Relaxed structures from a DFT study of Be on Si's site next to P on Si's site in SiC (P63mc); 4H polytype, on the hexagonal site of Si and the quasi-cubic site of Si

They can include metastable forms, forms that only their symmetry keeps from distorting, and reference structures, such as a clean host or a free molecule. Many lattices were held, and may come from another functional. Learned potentials proposed many of the starting structures, and made any amorphous part.

A supercell with the defect (1 Be, 80 C, 1 P and 78 Si atoms, net moment 1 μB), relaxed in HSE06:
160
Lattice="-6.1558 10.6622 0 7.6948 -2.6655 -10.0772 -12.3116 -5.3311 0" pbc="T T T"
Si 0.009 0.005 -10.072
Si 1.536 2.652 -10.072
Si -0.011 5.335 -10.071
C -6.155 -5.331 -8.191
C -3.078 -5.332 -8.19
C -7.696 -2.666 -8.19
C -4.616 -2.665 -8.19
C -1.539 -2.666 -8.189
C 1.539 -2.667 -8.189
C 4.618 -2.665 -8.188
C -9.234 0 -8.188
C -6.159 0 -8.19
C -3.077 0 -8.191
C 0.001 -0.003 -8.187
C 3.079 -0.001 -8.189
C -10.772 2.666 -8.188
C -7.695 2.665 -8.189
C -4.622 2.664 -8.184
C -1.532 2.662 -8.247
C 1.541 2.665 -8.187
C -6.156 5.331 -8.188
C -3.079 5.333 -8.192
C 0.001 5.332 -8.187
Si -4.618 -6.218 -7.552
Si -6.157 -3.558 -7.557
Si -3.078 -3.558 -7.558
Si -0.001 -3.557 -7.557
Si -7.696 -0.89 -7.558
Si -4.622 -0.889 -7.564
Si -1.54 -0.894 -7.557
Si 1.543 -0.893 -7.556
Si 4.62 -0.888 -7.552
Si -9.234 1.779 -7.556
Si -6.16 1.776 -7.556
Si -3.092 1.772 -7.567
Si 0.012 1.768 -7.564
Si 3.082 1.774 -7.555
Si -7.696 4.442 -7.555
Si -4.62 4.442 -7.558
Si 1.541 4.444 -7.556
Si -1.543 4.456 -7.567
Si -3.078 7.108 -7.558
Si 0.001 7.113 -7.554
C -7.692 -6.217 -5.663
C -9.236 -3.555 -5.663
C -6.16 -3.557 -5.666
C -3.078 -3.557 -5.667
C -10.774 -0.889 -5.663
C -7.698 -0.889 -5.662
C -4.619 -0.881 -5.672
C -1.541 -0.892 -5.662
C 1.538 -0.888 -5.662
C -12.312 1.778 -5.66
C -9.236 1.778 -5.66
C -6.16 1.777 -5.658
C -3.073 1.78 -5.673
C -0.006 1.778 -5.672
C -10.775 4.443 -5.662
C -7.699 4.444 -5.665
C -4.621 4.444 -5.661
C -1.541 4.436 -5.673
C -6.158 7.108 -5.661
C -3.078 7.108 -5.663
Si -4.619 -2.675 -5.059
Si -9.228 -5.332 -5.034
Si -6.147 -5.328 -5
Si -7.693 -2.667 -5.038
Si -1.543 -2.67 -5.038
Si -9.234 0.002 -5.039
Si -6.159 -0.001 -5.04
Si -3.078 -0.001 -5.043
Si 0 -0.002 -5.041
Si -13.85 2.673 -5.036
Si -10.772 2.674 -5.035
Si -7.699 2.672 -5.037
Si -4.619 2.667 -5.043
Si -1.539 2.666 -5.04
Si 1.54 2.666 -5.042
Si -9.244 5.332 -5.014
Si -6.164 5.331 -5.036
Si -3.081 5.332 -5.042
Si 0 5.333 -5.042
Si -4.617 7.996 -5.04
C -10.777 -2.667 -3.152
C -4.617 -2.518 -3.205
C -12.312 0.002 -3.151
C -3.074 0.007 -3.152
C 0 -0.002 -3.15
C -4.616 2.664 -3.151
C -1.538 2.667 -3.152
C -9.234 5.341 -3.159
C -3.077 5.33 -3.151
C -9.235 -5.327 -3.146
C -7.703 -2.669 -3.15
C -9.238 -0.001 -3.149
C -6.161 0.005 -3.148
C -13.849 2.665 -3.148
C -10.771 2.673 -3.142
C -7.7 2.668 -3.141
C -12.31 5.341 -3.142
C -6.158 5.335 -3.14
C -7.691 7.989 -3.143
C -4.615 7.996 -3.15
Si -7.663 -4.456 -2.525
Si -10.768 -4.445 -2.522
Si -12.31 -1.774 -2.522
Si -9.236 -1.78 -2.522
Si -6.176 -1.789 -2.511
Si -3.061 -1.781 -2.513
Si -13.85 0.893 -2.522
Si -10.773 0.898 -2.524
Si -7.705 0.893 -2.519
Si -4.617 0.886 -2.52
Si -1.533 0.891 -2.52
Si -15.385 3.558 -2.523
Si -12.31 3.588 -2.528
Si -9.242 3.597 -2.539
Si -6.156 3.556 -2.523
Si -3.078 3.555 -2.522
Si -7.734 6.201 -2.537
Si -4.619 6.22 -2.524
Si -6.153 8.88 -2.523
Be -10.763 5.993 -2.443
C -10.768 -4.447 -0.624
C -12.308 -1.773 -0.626
C -9.232 -1.778 -0.624
C -6.152 -1.791 -0.622
C -13.855 0.889 -0.625
C -10.765 0.902 -0.625
C -7.701 0.896 -0.623
C -4.616 0.886 -0.624
C -1.535 0.889 -0.625
C -15.391 3.553 -0.625
C -12.314 3.554 -0.624
C -9.232 3.621 -0.601
C -6.153 3.552 -0.623
C -3.077 3.553 -0.625
C -13.833 6.219 -0.622
C -10.713 6.179 -0.587
C -7.752 6.186 -0.599
C -4.631 6.22 -0.625
C -9.231 8.885 -0.622
C -6.161 8.872 -0.624
Si -13.848 -2.664 -0.001
Si -10.772 -2.669 -0.001
Si -7.695 -2.673 0
Si -12.313 0.004 -0.003
Si -9.236 -0.002 -0.001
Si -6.154 -0.006 -0.001
Si -3.077 0 0
Si -13.853 2.666 -0.005
Si -10.787 2.675 0.001
Si -4.613 2.661 0
Si -15.379 5.33 -0.003
Si -12.292 5.328 -0.005
P -9.257 5.344 -0.005
Si -3.083 5.329 -0.002
Si -10.762 7.971 -0.014
Si -4.617 7.996 -0.001
Si -6.155 10.658 -0.001
